{"compound": "CoGe", "space_group": "P6/mmm", "method": "r2SCAN+rVV10", "V/N [Å³ per atom]": 13.4}
{"compound": "Mg₂ZrO₄", "space_group": "C2/m", "method": "SCAN+rVV10", "effective mass of electrons [mₑ]": 0.76}
{"compound": "LuPtP", "space_group": "P6̄m2", "method": "r2SCAN+SOC", "formation energy per atom [eV/atom]": -1.41}
{"compound": "Ba₂MgPd", "space_group": "R3m", "method": "DFT-PBEsol", "elastic stiffness constant C13 [GPa]": 7.97, "elastic stiffness constant C33 [GPa]": 19.41, "elastic stiffness constant C44 [GPa]": 5.53, "ħω_p (directional average) [eV]": 2.448, "in-plane Drude plasma frequency [eV]": 2.545, "c-axis unscreened plasma energy [eV]": 2.240}